First-principles data

[PBEsol] AgAl(1 0 0) slab (space group P4/nmm, #129), 4.3-Å-thick slab: E_vac − EF = 4.32 eV
[HLE17] SnGe5Se12 (space group C2): calculated band gap = 1.74 eV
[HSE06] Y2NiIn(1 1 0) slab (space group P4/mmm, #123), 9.6-Å-thick slab (remark: doubtful): density of states within about 0.2 eV of the Fermi energy = 0.454 states/eV per atom
[HSE06] Ba2Rh (space group P-3m1), neutral Ba vacancy (site 1 of 3), 36-atom cell, Ba-rich (remark: doubtful: it includes the strain energy of another functional's geometry): formation energy E_f = 2.59 eV
[MS-PBEl] NbAu4 (space group I4/m), (100) surface, 9.6 Å film (remark: doubtful: it includes the strain energy of another functional's geometry): specific surface energy = 1.63 J m-2
[PBEsol] A15 Ti3Pd, Hg_{Pd} center, 1 of 8 replaced: substitution energy = 0.65 eV
[HSE06] KZnP, (11-20) film, thickness t ≈ 10 Å (ordered-cell indices), Rb substitution at the outermost K sites: electron affinity (EA) = 1.99 eV
[HSE06] Ba2GaSnP (space group P-1, #2), neutral V_{Ba} center (3-fold site), 30-atom simulation cell (remark: doubtful: the moment doesn't fit the electron count, so bands are partly filled on this k-mesh): calculated widest gap in the density of states around EF = 0.332 eV, calculated highest occupied to lowest unoccupied eigenvalue gap = 0.000 eV, total spin moment ms of the cell = 1 μ_B, max. atomic spin moment ms = 0.229 μ_B
[PET-OMat-S (machine-learned potential)] Au3CuIn (space group P2_1/c, #14): atomic volume = 17.7 A^3/atom
[r2SCAN] MnFe14Co (space group Cmmm), neutral Fe vacancy (site 3 of 6), 32-atom cell: density of states within about 0.4 eV of the Fermi energy = 0.685 states/eV per atom, spin polarization around the Fermi energy = -57.97 %, total spin moment ms of the cell = 82.93 μ_B, max. atomic spin moment ms = 3.554 μ_B
[PET-MAD-S 1.6 (machine-learned potential)] MgTiZn2 (space group P4/mmm), In substituting for Zn, 1 in 16: substitution energy = 0.10 eV
[SevenNet-0 (machine-learned potential)] ZrTiTe4 (space group P2/m), Co substituting for Ti, 1 in 4 (remark: doubtful: it includes the strain energy of another functional's geometry): substitution energy = 1.99 eV
[r2SCAN+SOC] Ta4WC2N3 (space group P3m1, #156), Nb_{Ta} center (site 2 of 4), 1 of 16 replaced (remark: doubtful: it includes the strain energy of another functional's geometry): substitution energy = 0.04 eV
[PBEsol] Ti5Ge3O (space group P63/mcm), Zr substituting for Ti (8-fold site), 1 in 20: density of states within about 0.4 eV of the Fermi energy = 0.576 states/eV per atom
[LDA] LaInF6 (space group Fm-3m, #225), neutral H_{i} center, 32-atom simulation cell: calculated widest gap in the density of states around EF = 3.376 eV, calculated highest occupied to lowest unoccupied eigenvalue gap = 3.376 eV
[PBEsol] LiNbO3-type ZnGeO3 (space group R3c, #161) (remark: doubtful): reciprocal of the direction-averaged inverse hole effective mass = 2.504 m₀